DFT results

Zr3Ga (space group Pm-3n, No. 223); MS2 (remark: doubtful: it includes the strain energy of another functional's geometry); ΔHf -0.33 eV/atom
Cu2HgSnS2Te2 (space group C2, No. 5); PBEsol; ΔHf -0.21 eV/atom
Mg2HgZnSe4 (space group R3m, No. 160); r²SCAN; ΔHf -0.98 eV/atom
Ca2PdO4 (space group Cmmm, No. 65); MACE-MPA-0 (machine-learned potential); ΔHf -2.10 eV/atom
Cd5S2Se3 (space group Imm2, No. 44); SOGGA; ΔHf -0.54 eV/atom
Mg2ZnSn3O6 (space group Fmm2); r²SCAN; ΔHf -1.81 eV/atom
ZrHf2NbN4 (space group P4/mmm, No. 123); PBEsol; ΔHf -1.71 eV/atom
BaSrTe2 (space group R-3m, No. 166); r²SCAN; ΔHf -2.07 eV/atom
BaSrSbI (space group R3m); PET-OMat-S (machine-learned potential); ΔHf -1.41 eV/atom
Ca2InNi2 (space group Immm); r²SCAN; ΔHf -0.26 eV/atom
CsRbLiSb (space group P2_1/m, No. 11); r²SCAN+D3(BJ)-ATM; ΔHf -0.62 eV/atom
Ag2BiAsO6 (space group C2, No. 5); PBEsol; ΔHf -0.74 eV/atom
Ba4N2FBr (space group R-3m, No. 166); r²SCAN; ΔHf -1.73 eV/atom
In2GaAl2Sb5 (space group Imm2, No. 44); r²SCAN; ΔHf -0.24 eV/atom
Zn4Se3Te (space group P3m1, No. 156); PBEsol; ΔHf -0.58 eV/atom
Sr2Al3Sn (space group R-3m); rSCAN (remark: doubtful: it includes the strain energy of another functional's geometry); ΔHf -0.38 eV/atom
K2GeH6 (space group Fm-3m, No. 225); mBEEF; ΔHf -0.08 eV/atom
LiPr2S3H (space group Immm); r²SCAN; ΔHf -1.91 eV/atom
Ca2Rh3P (space group R-3m, No. 166); r²SCAN+D3(BJ); ΔHf -0.82 eV/atom
Ti4Ag (space group I4/mmm); r²SCAN+SOC; ΔHf 0.01 eV/atom
In3GaSe2S2 (space group R3m); r²SCAN+D3(BJ); ΔHf -0.70 eV/atom
SrLiSi (space group P6_3/mmc, No. 194); r²SCAN+SOC; ΔHf -0.26 eV/atom
K2PbBiSb (space group Ima2, No. 46); PBEsol; ΔHf -0.18 eV/atom
W3N2 (space group R-3c, No. 167); r²SCAN; ΔHf -0.04 eV/atom
Ta5NbC3 (space group Cm, No. 8); PBEsol; ΔHf -0.61 eV/atom
ε-bismuth oxide (space group Pccn, No. 56); LDA (remark: doubtful: it includes the strain energy of another functional's geometry); ΔHf -1.49 eV/atom; vs expt.: Bi2O3 (P21/c): formation enthalpy = -138 kcal/mol, or -1.2 eV/atom (298 K)
Si2STeSe2 (space group Cm); PET-OMAD-S+D3(BJ) (machine-learned potential); ΔHf -0.33 eV/atom
Nb3Al3Si2C4 (space group P-3m1); HSE06; ΔHf -0.19 eV/atom
Mg2ScWS6 (space group R3, No. 146); SCAN+rVV10 (remark: doubtful: it includes the strain energy of another functional's geometry); ΔHf -1.29 eV/atom
HfFeIrIn (space group F-43m); SCAN; ΔHf -0.48 eV/atom
CaYAsS (space group R3m, No. 160); PET-OMat-S (machine-learned potential); ΔHf -1.77 eV/atom
VSeTe (space group C2/m, No. 12); rev-vdW-DF2 (remark: doubtful: it includes the strain energy of another functional's geometry); ΔHf -0.49 eV/atom